Computed values

Calculations on orthorhombic TiAl (titanium aluminide) [Cmcm] (on the lattice of HfAl) with LDA yield a density of states within about 0.2 eV of the Fermi level of 0.902 states/eV per atom and a mean Fermi velocity of 3.053 10⁵ m/s.